Simulation summary

At the SevenNet-0 (machine-learned potential) level, trigonal VWZn (space group P3m1) (-2% biaxial strain in the (11-20) plane) shows an energy relative to the unstrained cell of 12.52 meV/atom and a mean in-plane stress, positive in tension of -7.267 GPa. At the r2SCAN level, B20-type MnGe (+2% biaxial strain in the (111) plane, other dimensions held) (remark: doubtful) shows an energy relative to the unstrained cell of 6.631 meV/atom and a mean in-plane stress, positive in tension of 3.144 GPa. According to PET-OMAD-S (machine-learned potential), trigonal In<sub>4</sub>Al<sub>2</sub>P<sub>5</sub>As (space group P3m1) (-1.6% biaxial strain in the (0001) plane) has an energy relative to the unstrained cell of 5.556 meV/atom and a mean in-plane stress, positive in tension of -2.324 GPa. At the EAM (force field) level, orthorhombic Zr<sub>8</sub>Co<sub>3</sub>Cu (space group C222) (-1% biaxial strain in the (010) plane) shows an energy relative to the unstrained cell of 2.318 meV/atom and a mean in-plane stress, positive in tension of -2.081 GPa. At the PET-MAD-S 1.6 (machine-learned potential) level, cubic KBaP (space group F-43m) (+2.4% biaxial strain in the (110) plane, other dimensions held) shows an energy relative to the unstrained cell of 7.558 meV/atom and a mean in-plane stress, positive in tension of 1.303 GPa. At the SevenNet-l3i5 (machine-learned potential) level, TiVGe4 (space group F222) (+0.8% biaxial strain in the (001) plane) shows an energy relative to the unstrained cell of 1.218 meV/atom and a mean in-plane stress, positive in tension of 1.542 GPa. According to r2SCAN, chalcopyrite AgInS<sub>2</sub> (+1.5% biaxial strain in the (001) plane) has an energy relative to the unstrained cell of 1.377 meV/atom and a mean in-plane stress, positive in tension of 0.609 GPa. At the PET-OMat-S+D3(BJ) (machine-learned potential) level, rhombohedral TiSn<sub>2</sub>S<sub>3</sub>Se<sub>3</sub> (space group R3) (-2% uniaxial strain along [11-20]) shows an energy relative to the unstrained cell of 2.510 meV/atom and a uniaxial stress, positive in tension of -1.792 GPa. According to LDA, orthorhombic Mo<sub>3</sub>WTe<sub>8</sub> (space group Imm2) (-2.4% uniaxial strain along [100]) has an energy relative to the unstrained cell of 6.285 meV/atom and a uniaxial stress, positive in tension of -3.548 GPa. According to HSE06, orthorhombic CoAl<sub>2</sub>SO<sub>8</sub> (space group Cmmm) (+1.6% biaxial strain in the (001) plane) (remark: doubtful: two programs disagree under PBEsol) has an energy relative to the unstrained cell of 5.405 meV/atom. At the PET-MAD-S 1.6 (machine-learned potential) level, trigonal InAl<sub>2</sub> (space group P-3m1) (-3% biaxial strain in the (0001) plane, other dimensions held) shows an energy relative to the unstrained cell of 18.06 meV/atom and a mean in-plane stress, positive in tension of -5.625 GPa. According to r2SCAN+D3(BJ), 1T-TiS2 (space group P-3m1) (+1.5% shear strain between [1-100] and [11-20]) has an energy relative to the unstrained cell of 0.845 meV/atom and a shear stress of 0.943 GPa. At the PBEsol level, C40 CrSi<sub>2</sub> (space group P6<sub>2</sub>22) (+2% uniaxial strain along [11-20], other dimensions held) shows an energy relative to the unstrained cell of 5.852 meV/atom and a uniaxial stress, positive in tension of 7.998 GPa. According to SevenNet-l3i5 (machine-learned potential), PbSnO3 (space group R-3) (+1.5% uniaxial strain along [1-100]) has an energy relative to the unstrained cell of 1.184 meV/atom and a uniaxial stress, positive in tension of 1.463 GPa. At the PET-MAD-S 1.6 (machine-learned potential) level, monoclinic Hf<sub>5</sub>TiC<sub>2</sub>N<sub>4</sub> (space group C2/m) (+0.5% biaxial strain in the (001) plane) shows an energy relative to the unstrained cell of 0.918 meV/atom and a mean in-plane stress, positive in tension of 2.513 GPa. At the PBEsol level, hexagonal Sr<sub>6</sub>Ca<sub>6</sub>SnSi<sub>5</sub> (space group P-6) (-1.5% biaxial strain in the (0001) plane) shows an energy relative to the unstrained cell of 3.463 meV/atom and a mean in-plane stress, positive in tension of -1.196 GPa. At the PET-MAD-S 1.6 (machine-learned potential) level, Nb2CoIr (space group Pmn21) (-3% biaxial strain in the (010) plane) (remark: doubtful: it relaxed to a cell whose proportions differ from the given one's by over 8%) shows an energy relative to the unstrained cell of 9.306 meV/atom and a mean in-plane stress, positive in tension of -3.849 GPa. At the LDA level, trigonal CaK<sub>2</sub>Se<sub>2</sub> (space group P-3m1) (+1.6% biaxial strain in the (10-10) plane, other dimensions held) shows an energy relative to the unstrained cell of 2.850 meV/atom and a mean in-plane stress, positive in tension of 0.936 GPa. At the PET-OMat-S (machine-learned potential) level, tetragonal Ni<sub>6</sub>SiGe (space group P4/mmm) (+1% uniaxial strain along [100]) shows an energy relative to the unstrained cell of 0.677 meV/atom and a uniaxial stress, positive in tension of 1.959 GPa. At the PBEsol level, Sr4Ni3PdIn4 (space group Pm) (+2% biaxial strain in the (010) plane) (remark: doubtful) shows an energy relative to the unstrained cell of 3.549 meV/atom. According to PBEsol, tetragonal Fe<sub>3</sub>Al (space group I4/mmm) (-3% biaxial strain in the (001) plane, other dimensions held) (remark: doubtful) has an energy relative to the unstrained cell of 26.28 meV/atom. According to PBEsol, orthorhombic GaAl<sub>5</sub>As<sub>6</sub> (space group Pmm2) (-1.2% biaxial strain in the (001) plane) has an energy relative to the unstrained cell of 2.339 meV/atom and a mean in-plane stress, positive in tension of -1.358 GPa. At the PET-OMAD-S (machine-learned potential) level, Al2Ti2O7 (space group C2/c) (+1.5% uniaxial strain along [001]) shows an energy relative to the unstrained cell of 0.251 meV/atom and a uniaxial stress, positive in tension of -0.413 GPa. At the PBEsol level, rhombohedral InGa<sub>5</sub>B<sub>2</sub>P<sub>8</sub> (space group R3m) (+1.6% uniaxial strain along [0001]) shows an energy relative to the unstrained cell of 2.675 meV/atom and a uniaxial stress, positive in tension of 3.058 GPa. At the PET-MAD-S 1.6 (machine-learned potential) level, hexagonal NaSrSb (space group P6<sub>3</sub>/mmc) (-0.5% uniaxial strain along [1-100]) shows an energy relative to the unstrained cell of -0.039 meV/atom and a uniaxial stress, positive in tension of 0.028 GPa. According to PET-OMat-S (machine-learned potential), monoclinic ZrTi<sub>2</sub>NiSi<sub>4</sub> (space group Pm) (-3.6% biaxial strain in the (001) plane, other dimensions held) has an energy relative to the unstrained cell of 47.83 meV/atom and a mean in-plane stress, positive in tension of -14.86 GPa. According to r2SCAN, orthorhombic Cu<sub>2</sub>HgSnSe<sub>2</sub>S<sub>2</sub> (space group Fmm2) (+0.8% biaxial strain in the (001) plane) has an energy relative to the unstrained cell of 0.525 meV/atom and a mean in-plane stress, positive in tension of 0.529 GPa. At the LDA level, rhombohedral MgPbSSe (space group R3m) (+1.2% uniaxial strain along [0001]) shows an energy relative to the unstrained cell of 0.766 meV/atom and a uniaxial stress, positive in tension of 0.950 GPa. At the r2SCAN level, triclinic Lu<sub>3</sub>CuO<sub>6</sub> (space group P-1) (-1.5% uniaxial strain along [010]) shows an energy relative to the unstrained cell of 2.945 meV/atom and a uniaxial stress, positive in tension of -4.744 GPa. According to SOGGA, rhombohedral In<sub>3</sub>Al<sub>2</sub>P<sub>2</sub>Sb<sub>3</sub> (space group R3m) (+2.4% uniaxial strain along [1-100], other dimensions held) has an energy relative to the unstrained cell of 4.416 meV/atom and a uniaxial stress, positive in tension of 2.148 GPa. At the r2SCAN level, orthorhombic Si<sub>5</sub>Ge<sub>4</sub>Sn (space group Imm2) (+2.4% uniaxial strain along [001]) shows an energy relative to the unstrained cell of 4.394 meV/atom and a uniaxial stress, positive in tension of 2.723 GPa. At the PBEsol level, trigonal BaTiSe<sub>3</sub> (space group P3m1) (+3% shear strain between [0001] and [11-20]) shows an energy relative to the unstrained cell of 2.099 meV/atom and a shear stress of 0.858 GPa.